DFT results

| crystal | symmetry | theory | remark | formation enthalpy [eV atom⁻¹] | measured |
|---|---|---|---|---|---|
| intermetallic Au$_5$In | C2/m | PET-OMat-S (machine-learned potential) | - | -0.09 | - |
| HgPb$_3$S$_3$Te | Pmm2 | r2SCAN | - | -0.47 | - |
| ordered In$_3$P$_{0.5}$Sb$_{0.5}$Bi$_2$ | P3m1 | WC | - | 0.04 | - |
| InAuGe$_2$O$_6$ | R3 | SevenNet-0 (machine-learned potential) | - | -1.09 | - |
| W2V3C5 | P-6m2 | r²SCAN+rVV10 | - | -0.21 | - |
| CsN3 | P4/mmm | PBEsol | - | -0.22 | CsN3 (I4/mcm): formation enthalpy -2.4 kcal/mol (298 K) |
| Sn2Pb3Si3 | Cmm2 | LDA | doubtful: it includes the strain energy of another functional's geometry | 0.30 | - |
| intermetallic LaZnPb | P6$_3$mc | PBEsol | - | -0.45 | - |
| ZnYAsO | R$\bar{3}$m | PBEsol | - | -1.85 | - |
| silver tin antimonide (AgSnSb$_2$) | Cmmm | HSE06 | - | 0.14 | - |
| CaMgTl2Br3Cl3 | P1 | r2SCAN | doubtful | -1.83 | - |
| potassium silver zirconium fluoride (KAgZrF$_6$) | P312 | SCAN+rVV10 | - | -3.20 | - |